First-principles data

Q: What does PBE give for Co$_{4}$HfAl$_{3}$ (space group Im-3m)?
A: The E$_{form}$ is -0.50 eV atom⁻¹.

Task: estimate the EAM (force field) result for Fe$_{3}$Ni$_{2}$ (space group P4/mmm).
Answer: cell volume per atom 11.4 Å3/atom